{"compound": "oxygen vacancy near the interface between amorphous Al2O3 and SnO(001)", "system": "layer: amorphous Al2O3, distance from interface 2: 4.9 Å, bonded atoms: 3 Al", "method": "TASK", "remark": "one site in one model; a metastable level in HSE06; a lower structure may be missing; the same calculation in HSE06 missed its lab check", "Et − Ev (+2/+1), SnO [eV]": 0.13}